Task: estimate the HSE06 result for Mn incorporated on the Ga sublattice complexed with P incorporated on the N sublattice in hexagonal GaN (charge +1, spin 3/2, about Cs symmetry, nucleus: Ga with 4 N at 1.92 to 1.98 Å, 2.89 Å from the atom with the most spin, mean of 2 alike) (remark: the isotropic part lacks core polarization).
Answer: principal value of A(⁶⁹Ga) closest to zero 12.9 MHz, ⁶⁹Ga A-tensor eigenvalue of intermediate magnitude 13.7 MHz and ⁶⁹Ga principal hyperfine coupling constant (largest in magnitude) 16.5 MHz